| Crystal | Symmetry | System | Functional | Remark | Isotropic ³³S hyperfine constant [MHz] | ³³S anisotropic hf interaction constant b (A_parallel = a_iso + 2b) [MHz] |
|---|---|---|---|---|---|---|
| cubic diamond (C) | - | N_C–S_C, charge 0, spin 1/2, about Cs symmetry, nucleus: S with 3 C at 1.67 to 1.77 Å, part of the defect and with the most spin | HSE06 | this charge is never the stable one; the isotropic part lacks core polarization | 5.27 | 22.3 |
| alpha-quartz SiO2 | - | S_O–Na_i, charge 0, spin 1/2, about C1 symmetry, nucleus: S with 2 Si at 2.06 to 2.24 Å and 1 Na at 2.69 Å, part of the defect, 2.24 Å from the atom with the most spin | HSE06 | the isotropic part lacks core polarization | 12.9 | 2.86 |
| diamond cubic Si | Fd-3m | S on Si's site next to interstitial N, charge 0, spin 1/2, about Cs symmetry, nucleus: S with 3 Si at 2.30 to 2.34 Å, part of the defect, 2.34 Å from the atom with the most spin | DD-PBE0 on HSE06 geometries | the cell is far too small for this state; the isotropic part lacks core polarization | 136 | 2.39 |